silicon carbide (F-43m, #216), perfect screw dislocation, Burgers vector 1/2⟨110⟩, line along ⟨110⟩, core structure: glide set, reconstructed with a double period, dipole array with cores 15 Å apart by HSE06 on r2SCAN geometries (remark: this method missed its lab check) => E_HOMO − E_VBM(bulk), with bulk E_g = 2.23 eV 0.28 eV, E_LUMO − E_VBM(bulk) (bulk E_g = 2.23 eV) 2.23 eV
Aurivillius-phase strontium bismuth tantalate (Cmc21, #36), Hf_Bi center by r2SCAN with HSE06 band edges (remark: a further charge may be stable; this method missed its lab check) => maximum stable charge state 1 e, minimum stable charge state 0.00 e
isolated system of one neutral indium atom and one neutral lanthanum atom, lowest potential curve found, separated-atom asymptote set to zero by scalar-relativistic Hartree-Fock (remark: not checked against measurements) => two-body interaction energy at 0.35 Å separation 9922.1 eV, two-body interaction energy at 0.4 Å separation 6937.2 eV, two-body interaction energy at 0.45 Å separation 4976.3 eV, two-body interaction energy at 0.5 Å separation 3662.6 eV, two-body interaction energy at 0.6 Å separation 2032.9 eV, two-body interaction energy at 0.7 Å separation 1207.8 eV
pristine W(110), reaction Mo(C6H6)2 → C12H11Mo* + H* (by C-H scission) at a full inhibitor layer of (dimethylamino)trimethylsilane (bound by SiMe3(NMe2) → SiC5H14N* + ½ H2; 2.0 per nm²), less one molecule per cell,, 1.48 nm² supercell by rev-vdW-DF2//r2SCAN+rVV10 (remark: not checked against measurements) => barrier height measured from the adsorbed state 0.07 eV
F-terminated m-HfO2(-111) (18.3 F nm⁻²), O atom (bonded to H and C; donating an H bond to F) of intact adsorbed acetylacetone (enol), at a coverage of 0.76/nm² by PBEsol ΔSCF on r2SCAN+rVV10 geometries (remark: its lab check passed, but had no case like this; the surface is metastable, as it has a lower form; a bond of the surface opens) => O 1s core ionization energy (relative to the vacuum level of the surface with no adsorbate, calibrated using one experimental peak) 540.80 eV, O 1s core-level shift with respect to the substrate line 2.97 eV
Ti2N (P42/mnm), F migration by the interstitial mechanism, in the slowest direction, within the (001) plane by PBEsol + harmonic transition-state theory on rescaled r2SCAN geometries and vibrations (remark: not checked against measurements) => log₁₀ D (D in m²/s) at 100 °C -38.4, log₁₀ D (D in m²/s) at 400 °C -24.5, log₁₀ D (D in m²/s) at 800 °C -18.1, activation energy for diffusion from the Arrhenius slope at 400 °C 2.29 eV, log10 of the diffusion pre-exponential factor D_0 (m²/s) at 400 °C -7.4
single Ti-for-Si substitution in the terminating Si plane of TaSi2(10-12) by BEEF-vdW on rescaled rev-vdW-DF2 geometries (remark: the same calculation in rev-vdW-DF2 missed its lab check on pure metals) => E_f(Ti_Si) with respect to solid Ti and Si 1.17 eV, segregation energy relative to the equivalent site 4.2 Å below the surface (negative if this site is favored) 0.19 eV
F interstitial in a Ti3AlC(001)/amorphous HfO2/Ti3AlC(001) stack, at interface 1, 1.7 Å away from the last atomic plane of the electrode, 7.2×10¹³ cm⁻² by r2SCAN meta-GGA (remark: one site in one model) => electrons donated by the defect to the electrode (Bader) -0.31, F–Ti bond length, the shortest bond of the F atom 2.08 Å, Bader charge on F -0.83 e
β-Si3N4(0001) with 6.0 NH2 and 6.0 NH per nm², surface N atom (bonded to 2 Si, and to Al of the adsorbate; 1.4 Å below the adsorbate-free surface's top heavy atom) beside the adsorbed product of the step N-H* + AlMe3 → N-AlMe2* + CH4, coverage 0.67 per nm² by PBEsol ΔSCF on r2SCAN+rVV10 geometries (remark: its lab check passed, but had no case like this; the product may have lower forms) => N 1s core ionization energy (relative to the vacuum level of the surface with no adsorbate, calibrated using one experimental peak) 400.01 eV, N 1s core-level shift with respect to the substrate line -0.54 eV
amorphous In-Ga-Zn oxide (In:Ga:Zn = 3:1:2), O atom (bonded to 2 In and 1 Ga; 2.97 Å from the defect) at an O vacancy holding one H (charge +1; as H on metal; the missing O was bonded to 2 In and 1 Ga; nearest metals In at 2.0 Å, In at 2.4 Å, Ga at 2.4 Å, Ga at 3.2 Å and Zn at 3.5 Å) by LAK on r2SCAN geometries (remark: such values missed their lab check; a learned potential made the glass) => ¹⁷O C_Q 5.85 MHz
C2H4_ads → CH2CH_ads + H_ads on silicon-terminated Mo5Si3(110) by harmonic transition-state theory on r2SCAN+rVV10//rev-vdW-DF2 (remark: the same calculation in rev-vdW-DF2 missed its lab check on barriers) => base-10 logarithm of the forward reaction rate constant in s⁻¹ at 200 °C 5.2, base-10 logarithm of the forward reaction rate constant in s⁻¹ at 300 °C 6.4, base-10 logarithm of the forward reaction rate constant in s⁻¹ at 400 °C 7.3, base-10 logarithm of the per-site reverse rate constant in s⁻¹ at 300 °C and unit coverages 7.9, common logarithm of the reaction probability per molecule striking the surface from the gas at 300 °C 0.0
gas-phase dissociation Sn(OtBu)4 → Sn(OtBu)3 + OtBu by ωB97M-V//ωB97X-D3(BJ) (remark: not checked against measurements) => bond dissociation energy D_0 3.40 eV